Simulation summary

formula	system	method	remark	equilibrium trap charge state with the Fermi level at Ev of In0.5Ga0.5As [e]	q(EF = E_CBM), In0.5Ga0.5As [e]
interfacial As-vacancy–F complex in the coherently strained In0.5Ga0.5As/InP(001) heterostructure	0.8 Å from interface 1 on the In0.5Ga0.5As side	HSE06	one site in one model; shallow levels aren't counted; its depth differs with its charge	2	0.00
regular As-As bond with an added Cl atom near the Al2O3/As-terminated In0.5Ga0.5As(001) interface	at a depth of 1.2 Å in In0.5Ga0.5As, measured from interface 1 between its upper As-terminated (001) face and Al2O3	HSE06	one site in one model; shallow levels aren't counted; the passivant doesn't stay bonded at the defect; includes a wider rearrangement of the stack	0.00	-1